Calculated properties

Compound  Symmetry  Method  Energy of formation [eV/atom]
Lu3ScNi2Ga2  I4mm  DFT-r2SCAN  -0.55